Simulation summary

DFT-r2SCAN predicts that the (100) surface of In3Ga2As4Sb (Imm2) (8.5 Å film) has an EA of 3.9 eV.
optB88-vdW predicts that a neutral Ru vacancy (site 1 of 3) in Ru3Ir5 (Amm2) (32-atom cell, Ir-rich) (remark: doubtful: it includes the strain energy of another functional's geometry) has an E<sub>f</sub> of 1.3 eV.
DFT-PBEsol predicts that a neutral tin-on-germanium antisite defect (Sn<sub>Ge</sub>) (next to 1 Ge and 3 Sn) in cubic ordered Sn<sub>0.375</sub>Ge<sub>0.625</sub> (P-43m) (32-atom host supercell) has an average nearest-neighbor outward relaxation at the defect site of 0.126 Å and a maximum change in position of a host atom of 0.127 Å.
DFT-PBEsol predicts that a (100)-oriented surface of monoclinic ordered W<sub>0.5</sub>Mo<sub>0.5</sub>Si<sub>2</sub> (C2/m) (film 3.9 angstroms in thickness) has an electron work function of 4.5 eV.
DFT (LDA) predicts that a (010)-oriented surface of monoclinic SrBa<sub>2</sub>Si<sub>6</sub> (C2/m) (film 8.0 angstroms in thickness) has a mean density of states in a window of roughly ±0.2 eV centred on E<sub>F</sub> of 0.317 states/eV per atom.
PBE+D3(BJ) predicts that a freestanding sheet of rhombohedral ScSbSeTe<sub>2</sub> (R3m) (layer count 1) has an avg. NN distance r<sub>NN</sub> of 2.883 Å, a height difference Δz between the highest and lowest atoms of 6.892 Å and a unit-cell parameter a of 4.070 Å.
DFT-PBE predicts that face-centered tetragonal In has an incompressibility of 35 GPa. When In (I4/mmm) is measured, the bulk modulus is 41.1 GPa (fct).
DFT-PBE gives a (110)-oriented surface of CsCl-type CsI (film 9.9 angstroms in thickness) a computed min. direct gap of 3.273 eV. When bulk CsI (Pm-3m) is measured, the band gap is 6.2 eV.
DFT-PBE gives BaSrHfTiO6 (F-43m) a direction-averaged optical dielectric constant of 5.327, a static refractive index n(0) averaged over directions of 2.308 and an extraordinary minus ordinary refractive index of 0.000.
DFT-PBE predicts that a neutral missing silicon atom (V<sub>Si</sub>) (site 7 of 10) in trigonal GeSi<sub>5</sub> (P3m1) (36-atom host supercell) (remark: doubtful) has a total spin moment m<sub>s</sub> of the cell of 0.222 Bohr magnetons and a maximum atom-resolved spin moment of 0.036 Bohr magnetons.
DFT-PBE predicts that a (11-20)-oriented surface of rhombohedral NbZr<sub>3</sub>C<sub>4</sub> (R-3m) (film 4.9 angstroms in thickness) has an avg. NN distance r<sub>NN</sub> of 2.228 Å, a slab thickness between the outermost nuclei of 3.228 Å and a minimum nearest-neighbour distance of 2.148 Å.
DFT-PBE gives a (10-11)-oriented surface of trigonal Sb<sub>3</sub>In<sub>2</sub> (P-3m1) (film 10.7 angstroms in thickness) a mean density of states in a window of roughly ±0.2 eV centred on E<sub>F</sub> of 0.308 states/eV per atom.